- rocksalt MgO with 1 Mg replaced by Be in a supercell of 16 formula units, (111) film at +2% biaxial strain, space group Cm, pseudocubic axes a ≤ b ≤ c: LDA (remark: the same calculation in PBEsol on the r2SCAN+rVV10 structure missed its lab check) optical dielectric constant along the a axis 3.16, high-frequency dielectric constant along b 3.17, optical permittivity ε$_∞$ along c 3.17